{"compound": "La₂CuFeO₆", "space_group": "P2₁/c", "method": "r²SCAN+U and HSE06", "frequency of the strongest IR mode [cm-1]": 314, "intensity of the strongest IR band [km/mol]": 1538, "total infrared absorption intensity [km/mol]": 10665, "maximum polar-mode LO frequency ω_LO [cm-1]": 626}
{"compound": "GaAlO₃", "space_group": "R32", "method": "r²SCAN", "frequency of the strongest IR mode [cm-1]": 534, "intensity of the strongest IR band [km/mol]": 1427, "total infrared absorption intensity [km/mol]": 3887, "maximum polar-mode LO frequency ω_LO [cm-1]": 812}
{"compound": "Ba₂LuInSe₅", "space_group": "Cmc2₁", "method": "r²SCAN+rVV10 and r²SCAN", "frequency of the strongest IR mode [cm-1]": 143, "intensity of the strongest IR band [km/mol]": 246, "total infrared absorption intensity [km/mol]": 1753, "maximum polar-mode LO frequency ω_LO [cm-1]": 252}
{"compound": "BiIn2S4", "space_group": "P4/nnc", "method": "r²SCAN+rVV10 and r²SCAN", "frequency of the strongest IR mode [cm-1]": 152, "intensity of the strongest IR band [km/mol]": 1113, "total infrared absorption intensity [km/mol]": 2859, "maximum polar-mode LO frequency ω_LO [cm-1]": 345}